{"formula": "Fe2CoNi3O8", "sg": "R-3m", "xc": "rSCAN", "remark": "doubtful: it includes the strain energy of another functional's geometry", "E_mix (ref. FeNi₂O₄ and FeCo₂O₄, both Fd3̄m) [meV/atom]": -295.4}